## hexagonal ThIrAl (P-62m, no. 189)
linear response in r2SCAN results
dimensionless e-ph coupling constant: 0.41

## hexagonal BaVSe3 (P63/mmc)
time-dependent r2SCAN results
TDDFT principal electron energy-loss peak position: 22.9 eV

## Ge2P2Se6 (R-3)
DD-RSH-CAM with spin-orbit coupling results
calculated band-gap energy: 1.6 eV

## orthorhombic LuGeTe₄ (Cmcm, no. 63)
r2SCAN+D4 results
magnetic moment: 0.0 μB per atom